Computed values

| Formula | Space group | Case | Theory | Remark | Hole mass (harmonic mean over directions) [m_e] |
|---|---|---|---|---|---|
| MgAg2SiS4 | I-42m | - | r²SCAN | - | 1.154 |
| WAg<sub>2</sub>Se<sub>4</sub> | #121 | sheet, 2-layer | rVV10 | - | 0.618 |
| Hg<sub>3</sub>PbSn<sub>2</sub>Ca<sub>3</sub>O<sub>6</sub>Cl<sub>6</sub> | #8 | - | WC | - | 1.255 |
| Ca2Mn3ReO16 | Cm | - | r2SCAN+rVV10 | doubtful | 3.485 |